Computed values

r2SCAN gives Mn₂HgC (space group R3̄m) a ρ of 10.33 g/cm3, a mean NN distance of 2.230 Å, a unit cell dimension a of 2.992 Å, a cell parameter along the c axis of 20.06 Å and a ⟨dNN⟩ (Hg site, 12-fold coordination) of 2.940 Å.
r2SCAN gives In₃Ga₂AsSb₄ (space group Imm2) a ρ of 5.552 g/cm3, a mean NN distance of 2.707 Å, a unit cell dimension a of 4.447 Å, a lattice parameter b of 4.455 Å, a cell parameter along the c axis of 31.58 Å and a ⟨dNN⟩ (As site, 4-fold coordination) of 2.626 Å.
rev-vdW-DF2 predicts that AsS₂ (space group Pa3̄) has a ρ of 3.940 g/cm3, a mean NN distance of 2.534 Å, a unit cell dimension a of 6.166 Å and a min. NN distance for As of 2.534 Å.
r2SCAN+rVV10 gives KHCl₂ (space group R3̄m) a ρ of 1.549 g/cm3, a mean NN distance of 1.941 Å, a unit cell dimension a of 4.792 Å, a cell parameter along the c axis of 17.94 Å and a min. NN distance for K of 3.120 Å.
HSE06 predicts that BaAgPO₄ (space group I4̄) has a ρ of 4.215 g/cm3, a mean NN distance of 1.805 Å, a unit cell dimension a of 5.791 Å, a cell parameter along the c axis of 7.992 Å and a mean first-shell distance ⟨R⟩ for the O site of 1.539 Å.
r2SCAN gives CoNi3Pd4 (space group R3m) a ρ of 10.47 g/cm3, a mean NN distance of 2.566 Å, a unit cell dimension a of 2.671 Å, a cell parameter along the c axis of 50.89 Å and a ⟨dNN⟩ (Pd site, 12-fold coordination) of 2.672 Å.
r2SCAN gives Ta2MnIn (space group P4/mmm) a ρ of 13.01 g/cm3, a mean NN distance of 2.692 Å, a unit cell dimension a of 2.951 Å, a cell parameter along the c axis of 7.797 Å and a ⟨dNN⟩ (Ta site, 13-fold coordination) of 2.914 Å.
r2SCAN+D3(BJ) gives ordered HfS₁.₅Se₀.₅ (space group R3m) a ρ of 6.447 g/cm3, a mean NN distance of 2.580 Å, a unit cell dimension a of 3.554 Å, a cell parameter along the c axis of 75.16 Å and a ⟨dNN⟩ (Hf site, 6-fold coordination) of 2.591 Å.